Calculated properties

TASK predicts that Sn_In defect near the interface between amorphous Al2O3 and the amorphous In3GaZn2O8 beneath it (distance to interface 1 = 6.6 Å, in a-In3GaZn2O8, O coordination number 6) (remark: one site in one model; shallow levels aren't counted) has a stable charge state q for any EF in the a-In3GaZn2O8 gap of 1 e.
HISS predicts that Sn_In defect near the interface between amorphous HfO2 and the amorphous In3GaZn2O8 beneath it (distance to interface 2 = 2.4 Å, in a-In3GaZn2O8, O coordination number 6) (remark: one site in one model; shallow levels aren't counted) has a stable charge state q for any EF in the a-In3GaZn2O8 gap of 1 e.